Q: What does scalar-relativistic LDA give for an isolated pair of neutral Mg and Fe atoms (lowest electronic state found, classical scattering by the repulsive part of the potential, by centre-of-mass energy) (remark: not checked against measurements)?
A: The elastic momentum-transfer cross section Qm at 100 eV is 2.79 Å², the elastic momentum-transfer cross section Qm at 300 eV is 1.61 Å², the elastic momentum-transfer cross section Qm at 1000 eV is 0.746 Å² and the elastic momentum-transfer cross section Qm at 3000 eV is 0.344 Å².

Task: estimate the scalar-relativistic ωB97M-V result for the Co + Ba system (two neutral atoms in free space) (lowest electronic state found, classical scattering by the repulsive part of the potential, by centre-of-mass energy) (remark: not checked against measurements).
Answer: elastic momentum-transfer cross section Qm at 100 eV 4.13 Å², elastic momentum-transfer cross section Qm at 300 eV 2.71 Å², elastic momentum-transfer cross section Qm at 1000 eV 1.54 Å² and elastic momentum-transfer cross section Qm at 3000 eV 0.817 Å²

Q: What does scalar-relativistic ωB97M-V give for the Ti + Ru system (two neutral atoms in free space) (lowest electronic state found, classical scattering by the repulsive part of the potential, by centre-of-mass energy) (remark: not checked against measurements)?
A: The elastic momentum-transfer cross section Qm at 100 eV is 3.55 Å², the elastic momentum-transfer cross section Qm at 300 eV is 2.34 Å², the elastic momentum-transfer cross section Qm at 1000 eV is 1.34 Å² and the elastic momentum-transfer cross section Qm at 3000 eV is 0.684 Å².

Task: estimate the scalar-relativistic MP2 result for an isolated pair of neutral Na and Se atoms (lowest electronic state found, classical scattering by the repulsive part of the potential, by centre-of-mass energy) (remark: not checked against measurements).
Answer: elastic momentum-transfer cross section Qm at 100 eV 2.96 Å², elastic momentum-transfer cross section Qm at 300 eV 1.74 Å², elastic momentum-transfer cross section Qm at 1000 eV 0.859 Å² and elastic momentum-transfer cross section Qm at 3000 eV 0.390 Å²